atomic F adsorbed on bare C54-TiSi2(001), surface coverage 0.64 /nm² by RPBE (remark: the thin slab distorts; the surface is metastable, as it has a lower form) => shortest bond from adsorbate F to surface Ti 1.82 Å
N + Hf system (two neutral atoms in free space), zero of energy at infinitely separated atoms, lowest electronic state obtained by scalar-relativistic CCSD(T) (remark: not checked against measurements; lacks spin-orbit coupling, which matters here) => interaction energy (0.9 Å apart) 73.45 eV, interaction energy (1 Å apart) 40.44 eV, interaction energy (1.1 Å apart) 21.29 eV, interaction energy (1.2 Å apart) 9.831 eV, interaction energy (1.3 Å apart) 2.833 eV, interaction energy (1.4 Å apart) -1.398 eV
Ru in P63/mmc, interstitial B at the basal ⟨a⟩ edge dislocation, Burgers vector 1/3⟨11-20⟩, line along ⟨1-100⟩, glide plane (0001), one defect per 9.3 Å of line by GGA-PBEsol => distance from B to its nearest atom (at the core) 2.1 Å, Löwdin charge of B (at the core) -0.77 e, distance of its best site from the core's centre 2.5 Å, excess Voronoi volume of its best site in the clean core 8.5 %
amorphous In-Zn-O with In:Zn = 1:1, O atom (neighbours Zn at 1.94 Å (which has 4 O), Zn at 1.97 Å (4 O), In at 2.13 Å (6 O); 2.43 Å from the defect) at an O vacancy (charge +2; the missing O was bonded to 4 In; nearest metals In at 2.1 Å, In at 2.3 Å, In at 2.3 Å, In at 2.6 Å and Zn at 3.0 Å) by HSE06 on r2SCAN geometries (remark: such values missed their lab check; a learned potential made the glass) => quadrupole coupling C_Q of ¹⁷O 3.95 MHz, field-gradient asymmetry η 0.76
Si, defect pair of a substitutional N impurity and a substitutional N impurity, charge 0, D3d symmetry, local vibrational mode: the 2nd highest of 2, shared by the defect's N and N, 2-fold degenerate by r²SCAN => share of the mode's kinetic energy (on one of the defect's two N) 0.41, share of the mode's kinetic energy (on the other of the defect's two N) 0.38, share of the mode's kinetic energy (on a Si 1.83 Å from the defect's N, the highest in share of 6 such) 0.04, share of the mode's kinetic energy (on a Si 1.83 Å from the defect's N, the 2nd highest in share of 6 such) 0.04, share of the mode's kinetic energy (on a Si 1.83 Å from the defect's N, the 3rd highest in share of 6 such) 0.03, share of the mode's kinetic energy (on a Si 1.83 Å from the defect's N, the 4th highest in share of 6 such) 0.03
4H-SiC, defect pair of Ge replacing Si and a C-on-Si antisite, 4H polytype, charge 0, Cs symmetry, local vibrational mode: the 2nd highest of 4, mainly a stretch of C-C, in a phonon gap by PBEsol at r2SCAN's lattice (remark: its lab check passed, but had no case like this) => harmonic wavenumber 699 cm-1
sinoite (Si2ON2), F replacing N by HSE => distance from the F atom to its nearest neighbour, Si (charge -2) 1.92 Å, displacement of the F atom from the lattice site (charge -2) 1.92 Å
monoclinic Ga2O3, P replacing O, charge +2, spin 1/2, on the O site with 3 Ga at a mean 1.91 Å, about C1 symmetry, nucleus: P with 1 O at 1.64 Å and 2 Ga at 2.24 to 2.38 Å, part of the defect and with the most spin by r2SCAN on HSE06 geometries (remark: this charge is never the stable one) => net spin on the atom (in its Voronoi cell) 0.575 electrons
bare Cu(111) versus amorphous Si3N4 with 4.3 NH2 and 4.3 NH per nm², initial uptake of tetrakis(tert-butoxo)hafnium after the inhibitor aniline (100 Pa; a full layer wherever it stays), precursor at 10 Pa by transition-state theory on optB88-vdW//r2SCAN+rVV10 (no better than guessing on published processes) (remark: r2SCAN+rVV10 missed its lab check on sticking probabilities; first steps on ideal surfaces, not a film's selectivity; one patch of a glass that a learned potential made; the limits are for a further step that takes 1 s or no time; the slab has a lower form; this approach missed its lab check on selectivity; uptake on Cu(111) is rough) => lower limit of log10 of the uptake rate on Cu(111) over that on Si3N4 (250 °C) -3.7, lower limit of log10 of the uptake rate on Cu(111) over that on Si3N4 (350 °C) -4.7, upper limit of log10 of the uptake rate on Cu(111) over that on Si3N4 (250 °C) -0.7, upper limit of log10 of the uptake rate on Cu(111) over that on Si3N4 (350 °C) -0.3
the gas-phase dissociative ionization e⁻ + SiH(NMe2) → Si(NMe2) + H⁺ + 2 e⁻ by ωB97M-V//ωB97X-D3(BJ) (remark: not checked against measurements) => thermochemical threshold energy at 0 K 16.71 eV
gas-phase reaction AlH3 → AlH2 + H by rev-vdW-DF2//PBE0-D3(BJ) (remark: not checked against measurements) => reaction enthalpy at 298 K 344.3 kJ/mol
interstitial O2 in amorphous In-Zn-O (In:Zn = 1:5), averaged over sites bordering voids by HSE06 (relaxed in HSE06) (remark: a learned potential made the glass; not checked against measurements, and a related check on crystals missed; the sites that gave a value needn't be typical) => effective correlation energy U 0.65 eV
gas-phase proton-transfer reaction SiH2I2 + CH3OH → SiHI2OCH3 + H2 by r2SCAN-D4//ωB97X-D3(BJ) (remark: the same calculation in ωB97M-V missed its lab check on activation energies) => activation enthalpy at 298 K (from separated reactants, singlet path) 99.4 kJ/mol
HfSi2 in Cmcm, orthorhombic, 0.2 atomic percent excess silicon by PBEsol + dilute-defect thermodynamics (remark: the same calculation in r2SCAN missed its lab check on diffusion in compounds; a lower path may exist) => effective activation energy at 300 °C of diffusion by the Hf vacancy, formation plus migration (along a) 5.72 eV, effective activation energy at 300 °C of diffusion by the Si antisite-vacancy pair, formation plus migration (along a) 4.02 eV, effective activation energy at 300 °C of diffusion by the divacancy, formation plus migration (along a) 3.83 eV, effective activation energy at 300 °C of diffusion by the Hf interstitial, formation plus migration (along a) 8.14 eV
NH3/Co(0001) by r2SCAN+rVV10//rev-vdW-DF2 (remark: the same calculation in rev-vdW-DF2 missed its lab check) => adsorption energy (negative if bound) -0.98 eV
gaseous AlMe3(OMe2)⁻, doublet, in loosely held pieces, anion of: (dimethyl ether)trimethylaluminium by ωB97X-D3(BJ) => Hirshfeld charge on the Al atom 0.43 e, Hirshfeld spin population on the Al atom 0.01
monoclinic As2Se3, Sn replacing Se, 4e site, 2-fold As coordination, ⟨d⟩ = 2.41 Å by DD-RSH-CAM => distance from the Sn atom to its nearest neighbour, As (charge -2) 2.77 Å, displacement of the Sn atom from the lattice site (charge -2) 0.55 Å
interstitial O2 in amorphous Ga-Zn-O (Ga:Zn = 1:1), charge -2, as a peroxide ion, with O bonded to Zn at 1.96 Å, Ga at 2.01 Å, and O bonded to Ga at 1.98 Å, Zn at 2.18 Å by r²SCAN (remark: a learned potential made the glass) => O-O bond length 1.482 Å, highest harmonic wavenumber of the defect's atoms, with the host held 856 cm-1, mean Bader charge of that O -0.73 e
film of SiO2 on (001) Si0.75Ge0.25 fully strained to Si, O atom (bonded to 2 Si at 1.65 Å with an angle of 150°; 3.8 Å from the defect's centre; 0.2 Å into the Si0.75Ge0.25 from the interface) at interstitial H (charge +1; 3.8 Å into the Si0.75Ge0.25 from the interface) in a stack by HSE (remark: one small model of the interface; the alloy is an ordered stand-in) => intrinsic-atomic-orbital (IAO) charge of O (ground state) -0.88 e
the gas-phase reaction Y(dmamp)3 → Y(dmamp)2 + dmamp, dmamp: 1-dimethylamino-2-methyl-2-propoxo by r2SCAN-D4//PBE0-D3(BJ) (remark: not checked against measurements; the functionals disagree widely) => bond dissociation enthalpy at 298 K 484.5 kJ/mol
NiHCl(ads) → NiCl(ads) + H(ads) on NiAl(110) with mixed Al/Ni termination by r2SCAN+rVV10//rev-vdW-DF2 (remark: the same calculation in rev-vdW-DF2 missed its lab check) => activation barrier from the adsorbed reactant 0.33 eV
the reaction Rh(acac)(CO)* → Rh(CO)* + acac* on Al/Rh-terminated RhAl(110), acac: acetylacetonate by RPBE//rev-vdW-DF2 => activation barrier from the adsorbed reactant 0.43 eV
reaction ScCp2Cl(g) + 11/2 [AlH(CH3)2]2(g) → Al3Sc(s) + 2 AlCp(g) + 5 Al(CH3)3(g) + AlCl(g) + 2 H2(g) + 7 CH4(g) by optB88-vdW//rev-vdW-DF2 (remark: this method missed its lab check, putting depositions too far uphill) => electronic reaction energy 3.99 eV, reaction free energy with each gas at 1 bar (200 °C) -2.34 eV, reaction free energy with each gas at 1 bar (300 °C) -3.65 eV, reaction free energy with each gas at 1 bar (400 °C) -4.94 eV
gaseous TaCl2Br, name: bromodichlorotantalum by binary-encounter-Bethe (BEB) theory on Hartree-Fock orbitals with an ωB97M-V threshold (remark: not checked against measurements; Hartree-Fock's electronic state may differ from DFT's; a ground state's spin is unsure) => total electron-impact ionization cross section at 50 eV 13.7 Å², total electron-impact ionization cross section at 70 eV 14.2 Å², total electron-impact ionization cross section at 100 eV 13.6 Å², total electron-impact ionization cross section at 200 eV 10.4 Å², total electron-impact ionization cross section at 500 eV 5.99 Å², total electron-impact ionization cross section at 1000 eV 3.60 Å²